Computed values

aqueous cleavage of the Si-Ge bond of SiH-Ge at a corner of a ten-atom cage cut from silicon and capped with H, as on a (111) face, with Si elsewhere (a cluster model of SiGe) by HF, associative attack at 1 molar etchant, with 3 more water molecules included explicitly by ωB97M-V/SMD//B3LYP-D4 (remark: this method missed its lab check; no saddle was found, so a constrained structure stands in for it) → relative electronic energy of TS2 (Si-Ge scission, separated reactants as zero) 59.7 kJ mol⁻¹
Si cluster model SiH(SiH₃)(OH)-H undergoing Si-H oxidation by aqueous HO₂⁻, extra explicit H2O: 3, etchant: 1 mol/L, reaction type: multistep oxidation by ωB97M-V/SMD//B3LYP-D4 (remark: this method missed its lab check; probably too high, as this functional overestimates saddles with a long O-O bond) → ΔE_el of the second saddle point vs. separated reactants, H-O forms, Si-H breaks, O-O breaks and H transfer -5.0 kJ mol⁻¹